Calculated properties

According to isotropic Eliashberg theory in r2SCAN, tetragonal CuGaAl [P4mm, no. 99] has a Tc (isotropic Migdal–Eliashberg) of 0.0 K.
At the r²SCAN level, monoclinic SbBO3 [P21/c, no. 14] shows a high-frequency dielectric constant ε∞ of 3.49, a min. optical phonon freq. (Γ point) of 42 cm-1, a frequency of the highest optical mode at the Γ point (LO–TO splitting included) of 1472 cm-1 and an average frequency of the IR-active modes of 82 cm-1.
At the r2SCAN+rVV10, from the optical spectrum level, Pd2Te4Se3 [R3] shows a ħω_p (Drude) of 4.31 eV.
According to r2SCAN+rVV10, tetragonal silver orthovanadate (Ag3VO4) [I-42m, no. 121] has an electron effective mass for density of states calculations of 0.66 m₀, a minimum directional electron effective mass of 0.66 m₀, a heaviest principal electron mass of 0.67 m₀, a splitting between the lowest and next conduction bands at the conduction band minimum of 1.62 eV, a hole density-of-states effective mass of 4.31 m₀ and a minimum eigenvalue of the hole effective-mass tensor of 1.51 m₀.